WMoTe4, sheet, +2% biaxial strain in its plane | Stillinger-Weber (force field) | strain energy: 9.264 meV atom⁻¹ | average in-plane stress (tensile positive): 1.936 N/m